Computed values

A C atom (in C13H17HfO; bonded to 3 C and Hf) of the adsorbed product of the step O-H* + Hf(MeCp)2Me(OMe) → O-Hf(MeCp)2(OMe)* + CH4 on hydroxylated α-Al2O3(0001), with 15.3 bridging OH per nm² (coverage 0.73 per nm²) was studied in r2SCAN ΔSCF on r2SCAN+rVV10 geometries (remark: not checked against measurements; the product may have lower forms), where its core-level C 1s binding-energy shift (relative to C bonded to 3 C and Hf in gaseous Hf(MeCp)2Me(OMe)) equals -1.42 eV, its initial-state part of the C 1s shift (relative to C bonded to 3 C and Hf in gaseous Hf(MeCp)2Me(OMe)) equals -0.66 eV and its final-state (screening) part of the C 1s shift (relative to C bonded to 3 C and Hf in gaseous Hf(MeCp)2Me(OMe)) equals -0.76 eV.

A C atom (in C2H5S; bonded to 3 H and C) of reacted EtSH (split into C2H5S (on La) and H (on O)) on hydroxylated h-La2O3(0001) with 10.0 OH nm⁻² (θ = 0.83 nm⁻²) was studied in PBEsol ΔSCF on r2SCAN+rVV10 geometries (remark: not checked against measurements; one of several forms of this termination; the surface is metastable, as it has a lower form; other products may be lower; a little less sure, as it converged slowly), where its E_b(C 1s) − E_b(1s of C bonded to 3 H and C in gaseous EtSH) equals -2.15 eV.

Within HSE06 ΔSCF on r2SCAN+rVV10 geometries, a C atom (in C8H8O2Ru; bonded to H, 2 C and Ru; C-C 1.42 to 1.43 Å, C-Ru 2.16 Å; one of 2 alike) of the adsorbed product of the step Ru(chd)(CO)3 → Ru(chd)(CO)2* + CO (chd = 1,3-cyclohexadiene) on β-Si3N4 (0001) with surface densities of 6.0 nm⁻² for NH2 and 6.0 nm⁻² for NH (θ = 0.67 nm⁻²) (remark: not checked against measurements; the product may have lower forms) is found to have a core-level C 1s binding-energy shift (relative to C bonded to H, 2 C and Ru in gaseous Ru(chd)(CO)3, 1.43, 1.51 and 2.22 Å from its heavy neighbours) of -1.15 eV.

A C atom (in C12H13Ru; bonded to H, 2 C and Ru; C-C 1.42 to 1.46 Å, C-Ru 2.39 Å; one of 6 alike) of reacted (benzene)(1,3-cyclohexadiene)ruthenium (split into C12H13Ru (on Ru) and H (on Ru)) on Ru(0001) (clean surface) (θ = 0.99 nm⁻²) was studied in RPBE ΔSCF on r2SCAN+rVV10 geometries (remark: not checked against measurements; other products may be lower), where its core-level C 1s binding-energy shift (relative to C bonded to H, 2 C and Ru in gaseous Ru(C6H6)(chd), 1.41, 1.42 and 2.24 Å from its heavy neighbours, after adding the adsorbate-free surface's work function) equals -1.11 eV.